First-principles data

crystal & space group & case & method & remark & formation energy [eV] \\
\hline
ordered Ga0.25Al0.75N & Cc & neutral missing N atom (v_N) (site 4 of 4), 32-atom cell, chemical potentials of the pure elements & r²SCAN & - & 5.52 \\
Ba4Sn2Bi5 & P-1 & neutral O in an interstitial position (O_i), 33-atom cell, chemical potentials of the pure elements & SOGGA11 & doubtful: it includes the strain energy of another functional's geometry & -1.99 \\
Sc3Ir2In3 & P-62m & neutral Sc-on-Ir antisite (Sc_Ir), 24-atom cell, chemical potentials of the pure elements & r²SCAN & - & 2.08 \\
Fe4Pt3Ni5 & Pm & neutral missing Ni atom (v_Ni) (site 3 of 3), 24-atom cell, chemical potentials of the pure elements & r²SCAN & doubtful: it includes the strain energy of another functional's geometry & 1.36 \\
LaIrZn & Pnma & neutral missing Zn atom (v_Zn), 24-atom cell, chemical potentials of the pure elements & SevenNet-l3i5 (machine-learned potential) & - & 1.26 \\
Zr4Ti3N7 & P-1 & neutral missing Zr atom (v_Zr) (site 1 of 2), 28-atom cell, chemical potentials of the pure elements & PBEsol & - & 3.43 \\
Sr2SnGe2 & P4/mbm & neutral Ge-on-Sn antisite (Ge_Sn), 30-atom cell, chemical potentials of the pure elements & PBEsol & doubtful: the cell's symmetry or starting geometry may have kept it from a lower structure & 0.55 \\
ordered Hf0.75Zr0.25O2 & Pm & neutral Zr-on-Hf antisite (Zr_Hf) (site 3 of 3), 48-atom cell, chemical potentials of the pure elements & r2SCAN+D3(BJ) & doubtful: it includes the strain energy of another functional's geometry & 0.07 \\